| formula | space group | case | functional | longest U bond length in the first coordination shell [angstrom] | out-of-plane strain normal to (001) [%] |
|---|---|---|---|---|---|
| orthorhombic WUB4 | #65 | +2% biaxial strain in the (001) plane | DFT (PBEsol) | 3.172 | -2.025 |
| orthorhombic IrUSi | #62 | +1.5% biaxial strain in the (001) plane | DFT (PBEsol) | 3.429 | -1.790 |